Simulation summary

* tin sesquiselenide (Sn2Se3) (#164), two-dimensional crystal, 1 layer: rVV10 density of states within about 0.2 eV of the Fermi level 0.494 states/eV per atom